Calculated properties

In₃B₃P₅As (P3m1)
functional: hybrid DFT (HSE06)
remark: doubtful: the average over energy may be far from the value at the Fermi level itself, and can even change the other way
DOS near E_F (about ±0.4 eV): 0.035 states/eV per atom